compound & method & remark & thermodynamic energy threshold E_thr at 0 K [eV] \\
\hline
reaction CHI3(g) + e⁻ → CHI2⁺(g) + I(g) + 2e⁻ & ωB97M-V//ωB97X-D3(BJ) & - & 9.66 \\
O⁻ production by DEA to gas-phase CrO2I2 with CrOI2 as the neutral fragment & ωB97M-V//ωB97X-D3(BJ) & not checked against measurements; unsure, as CCSD(T) disagrees; the double hybrid and the other functionals disagree & 2.07 \\
dissociative ionization of gaseous W(CO)2(N2) by electron impact to give W(CO)(N2) + CO⁺ + 2 e⁻ & CCSD(T)//ωB97X-D3(BJ) & not checked against measurements; some of this molecule's thresholds have a large triples correction; a ground state's spin is unsure & 16.69 \\
the gas-phase dissociative electron attachment e⁻ + TaHCl2 → TaHCl⁻ + Cl & B2GP-PLYP-D3(BJ)//ωB97X-D3(BJ) & not checked against measurements; a ground state's spin is unsure & 3.94 \\
the gas-phase ion-pair formation e⁻ + XeF → Xe⁺ + F⁻ + e⁻ & r2SCAN-D4//ωB97X-D3(BJ) & not checked against measurements & 9.28 \\
gas-phase EI fragmentation pathway CClBr3 + e⁻ → CClBr2 + Br⁺ + 2e⁻ & B2GP-PLYP-D3(BJ)//ωB97X-D3(BJ) & this method's mean absolute error is over its lab check's limit & 13.90 \\
production of OH⁻ plus BH2 by dissociative attachment of a free electron to vapor-phase BH2(OH) & B2GP-PLYP-D3(BJ)//ωB97X-D3(BJ) & not checked against measurements & 4.67 \\
the gas-phase dissociative electron attachment e⁻ + VOBr3 → VBr3⁻ + O & CCSD(T)//ωB97X-D3(BJ) & not checked against measurements; a large triples correction & 3.03 \\